DFT results

- chalcopyrite AgInS2 (I-42d), neutral In vacancy, In-rich: DFT (r2SCAN) formation energy E_f 4.60 eV
- Ba8HfTi7O24 (I4mm), neutral Ti vacancy, site 4b at 0 0.5 0.38, Ti-rich: DFT (r2SCAN) formation energy E_f 13.26 eV
- orthorhombic Te2SO7 (Pmn21), neutral O vacancy (V_O), site 4b at 0.14 0.48 0.36, O-rich: r²SCAN+rVV10 formation energy E_f 2.66 eV
- monoclinic CdPb2TeO6 (C2/c), neutral O vacancy (V_O), site 8f at 0.16 0.05 0.85, O-rich: DFT (r2SCAN) formation energy E_f 2.58 eV
- bixbyite Y2O3, neutral Y vacancy (V_Y), site 24d at 0.28 0 0.25, Y-rich: DFT (r2SCAN) formation energy E_f 13.90 eV
- monoclinic Ho3LaS6 (P21/m), neutral S vacancy (V_S), site 2e at 0.48 0.25 0.11, S-rich: DFT (r2SCAN) formation energy E_f 3.25 eV
- AlMoB MAB phase, neutral Al vacancy (V_Al), Al-rich: DFT (r2SCAN) formation energy E_f 1.28 eV
- Sr3(BO3)2 (R-3c), neutral O vacancy, O-rich: DFT (r2SCAN) formation energy E_f 6.72 eV